DFT results

Th4UC5 (space group I4/m)
functional: r²SCAN
ρ: 11.03 g/cc
energy relative to the most stable decomposition products: 4 meV atom⁻¹
atomisation energy per atom: 7.12 eV atom⁻¹
total density of states (TDOS) at EF: 0.42 per eV per atom